Simulation summary

Q: What does PBEsol give for the In_Sc defect in rock-salt ScSe (Fm-3m) (on 1 of 16 sublattice sites)?
A: The N(E) within ~0.4 eV of EF is 0.555 states/eV per atom.

Task: estimate the PBEsol result for the Va_Hf (q = 0) defect (next to 1 C and 5 N) in Hf₅CN₄ (I4/mmm) (50-atom host supercell).
Answer: N(E) within ~0.4 eV of EF 0.239 states/eV per atom

Task: estimate the rMS-RPBEl result for the Nᵢ (q = 0) defect in La₂PtAl₃ (R-3m) (24-atom host supercell).
Answer: N(E) within ~0.4 eV of EF 0.533 states/eV per atom

Task: estimate the LDA result for the Si_Ga defect (site 1 of 2) in Cu₁₁Ga₃ (Pm) (on 1 of 6 sublattice sites).
Answer: N(E) within ~0.4 eV of EF 0.290 states/eV per atom